Calculated properties

Formula & Symmetry & System & Functional & Remark & Result \\
\hline
tetragonal La$_{2}$MnAlO$_{6}$ & P4/mmm & under an applied pressure of 8 GPa & PBE & - & electronic DOS in a window of about ±0.2 eV centered on the Fermi energy 0.193 states/eV per atom; spin polarisation of the electronic states near the Fermi level -42.02 %; highest spin magnetic moment among all atomic sites 3.147 μ_B \\
monoclinic Pd$_{4}$Au$_{3}$Ag & C2/m & +3% biaxial (100) strain at constant perpendicular cell length & PBE & - & electronic DOS in a window of about ±0.2 eV centered on the Fermi energy 0.631 states/eV per atom; average in-plane stress (tensile positive) 7.962 GPa \\
cubic WSiO$_{4}$ & F$\bar{4}$3m & under an applied pressure of 1.5 GPa & PBE & - & electronic DOS in a window of about ±0.2 eV centered on the Fermi energy 0.840 states/eV per atom \\
orthorhombic Ta$_{2}$NbSi$_{6}$ & C222 & -1.2% strain applied along the [010] axis & LDA & - & electronic DOS in a window of about ±0.2 eV centered on the Fermi energy 0.354 states/eV per atom \\
monoclinic NbWMo$_{2}$ & P2/m & - & PBE & - & electronic DOS in a window of about ±0.2 eV centered on the Fermi energy 0.469 states/eV per atom; average Fermi velocity 7.183 10⁵ m/s \\
rhombohedral In$_{2}$PN & R3m & - & PBE+D3 & - & electronic DOS in a window of about ±0.2 eV centered on the Fermi energy 0.119 states/eV per atom \\
cubic perovskite lanthanum titanium trioxide & - & under an applied pressure of 3 GPa & LDA & - & electronic DOS in a window of about ±0.2 eV centered on the Fermi energy 0.388 states/eV per atom \\
hexagonal BaPtPb & P$\bar{6}$m2 & - & PBE & - & electronic DOS in a window of about ±0.2 eV centered on the Fermi energy 0.637 states/eV per atom; average Fermi velocity 5.419 10⁵ m/s \\
WRu & P4/mmm & - & r2SCAN & - & electronic DOS in a window of about ±0.2 eV centered on the Fermi energy 0.930 states/eV per atom; average Fermi velocity 6.269 10⁵ m/s \\
tetragonal CoCuAl$_{2}$ & P4/mmm & under an applied pressure of 2 GPa & WC & - & electronic DOS in a window of about ±0.2 eV centered on the Fermi energy 0.404 states/eV per atom; average Fermi velocity 5.447 10⁵ m/s; spin polarisation of the electronic states near the Fermi level 0.80 %; highest spin magnetic moment among all atomic sites 0.452 μ_B \\
trigonal PbSiAs$_{2}$ & P3m1 & - & RPBE & - & electronic DOS in a window of about ±0.2 eV centered on the Fermi energy 0.345 states/eV per atom; average Fermi velocity 6.443 10⁵ m/s \\
orthorhombic TaTiN$_{2}$ & Imm2 & - & rSCAN & - & electronic DOS in a window of about ±0.2 eV centered on the Fermi energy 0.622 states/eV per atom \\
θ-tantalum nitride & P$\bar{6}$m2 & +3.6% axial strain along [0001] at fixed cross-section & PBE & - & electronic DOS in a window of about ±0.2 eV centered on the Fermi energy 0.034 states/eV per atom; strain energy 33.08 meV atom⁻¹; uniaxial normal stress (compression negative) 25.97 GPa \\
HfNbSeSTe$_{2}$ & - & atomically thin sheet & r2SCAN+SOC & doubtful & electronic DOS in a window of about ±0.2 eV centered on the Fermi energy 0.606 states/eV per atom \\
AuInSn2 & P-3m1 & - & LAK & - & electronic DOS in a window of about ±0.2 eV centered on the Fermi energy 0.304 states/eV per atom; average Fermi velocity 9.784 10⁵ m/s \\
Nb3Ti2N5 & I4/mmm & - & LAK & - & electronic DOS in a window of about ±0.2 eV centered on the Fermi energy 0.426 states/eV per atom \\
monoclinic AlWMo$_{2}$ & P2/m & - & PBE & - & electronic DOS in a window of about ±0.2 eV centered on the Fermi energy 0.692 states/eV per atom; average Fermi velocity 4.098 10⁵ m/s \\
monoclinic Ge$_{3}$C$_{2}$ & Cm & - & PBE & - & electronic DOS in a window of about ±0.2 eV centered on the Fermi energy 0.233 states/eV per atom \\
hexagonal Mg$_{6}$AlSn & P$\bar{6}$m2 & - & LDA & - & electronic DOS in a window of about ±0.2 eV centered on the Fermi energy 0.353 states/eV per atom \\
monoclinic ordered Sn$_{0.5}$Ge$_{0.5}$Se$_{2}$ & P2/m & +2% strain applied along the [001] axis & LDA (VWN) & doubtful & electronic DOS in a window of about ±0.2 eV centered on the Fermi energy 0.205 states/eV per atom \\
ReMoTe4 & P-6m2 & - & LDA & - & electronic DOS in a window of about ±0.2 eV centered on the Fermi energy 0.649 states/eV per atom; highest spin magnetic moment among all atomic sites 0.000 μ_B \\
TaNb3C4 & Imm2 & on the lattice of TaNb3N4 & r2SCAN & - & electronic DOS in a window of about ±0.2 eV centered on the Fermi energy 0.702 states/eV per atom \\
tetragonal ScCu$_{2}$ & I4/mmm & under an applied pressure of 10 GPa & PBE & - & electronic DOS in a window of about ±0.2 eV centered on the Fermi energy 0.374 states/eV per atom; average Fermi velocity 5.094 10⁵ m/s \\
HfTiSi4 & Amm2 & +2.4% shear strain between [010] and [100] & PBE & - & electronic DOS in a window of about ±0.2 eV centered on the Fermi energy 0.243 states/eV per atom; strain energy 3.583 meV atom⁻¹; stress in shear 3.096 GPa \\
rutile WO2 & P42/mnm & - & TPSS & - & electronic DOS in a window of about ±0.2 eV centered on the Fermi energy 0.302 states/eV per atom \\
LiVNBr & P-6m2 & - & r2SCAN & - & electronic DOS in a window of about ±0.2 eV centered on the Fermi energy 0.211 states/eV per atom; spin polarisation of the electronic states near the Fermi level 90.74 %; highest spin magnetic moment among all atomic sites 1.055 μ_B \\
TaWTe8 & P422 & -0.5% uniaxial strain along [001] & PBE & - & electronic DOS in a window of about ±0.2 eV centered on the Fermi energy 0.384 states/eV per atom; strain energy 0.290 meV atom⁻¹; uniaxial normal stress (compression negative) -0.454 GPa \\
Heusler MnNi$_{2}$Al & - & - & r2SCAN & - & electronic DOS in a window of about ±0.2 eV centered on the Fermi energy 0.640 states/eV per atom; average Fermi velocity 4.577 10⁵ m/s; spin polarisation of the electronic states near the Fermi level -47.34 %; highest spin magnetic moment among all atomic sites 3.669 μ_B \\
tetragonal NaPb$_{3}$ & P4/mmm & biaxially strained by -1.5% in the (110) plane & WC & doubtful & electronic DOS in a window of about ±0.2 eV centered on the Fermi energy 0.523 states/eV per atom; average Fermi velocity 5.331 10⁵ m/s \\
GaGe2SbTe5 & P3m1 & - & r2SCAN+rVV10 & - & electronic DOS in a window of about ±0.2 eV centered on the Fermi energy 0.255 states/eV per atom \\
hexagonal SnMoSe$_{4}$ & P$\bar{6}$m2 & - & optB88-vdW & - & electronic DOS in a window of about ±0.2 eV centered on the Fermi energy 0.322 states/eV per atom \\
orthorhombic TaCrMo$_{2}$P$_{4}$ & Pmm2 & - & LAK & - & electronic DOS in a window of about ±0.2 eV centered on the Fermi energy 0.422 states/eV per atom \\